Computed values

* LiRu3Si2 (P4/mmm): PET-MAD-S 1.6 (machine-learned potential) volume 12.4 Å3/atom